First-principles data

At the r²SCAN level, a dilute Ru impurity in ScHf5N4 (C2/m) shows a solution energy of Ru on the Hf site of 1.80 eV, an enthalpy of solution of Ru substituting for Hf at the solubility limit of 3.40 eV and a change in supercell volume on replacing one hafnium atom with ruthenium of -6.3 Å^3.